Task: estimate the DFT-PBEsol result for intermetallic TiCoCu2 (P4mm, No. 99) (+1.5% biaxial strain parallel to (001)).
Answer: density of states at the Fermi level 0.471 states/eV per atom, average band velocity magnitude at EF 3.434 10⁵ m/s, ΔE vs. the undeformed cell 4.798 meV/atom and avg. in-plane stress (+ = tension) 4.426 GPa